Calculated properties

compound  theory  valence offset (film less substrate) [eV]  conduction offset (film less substrate) [eV]
P-3m1 CaI₂(0001)/P-3m1 MgBr₂(0001)  r2SCAN+rVV10 with HSE06 band edges  1.13  -0.0541
Pnma Ca₂Si(100)/Imm2 SrSi₆N₈(100), coincidence cell 2  r2SCAN+rVV10 with HSE06 band edges  2.82  -0.940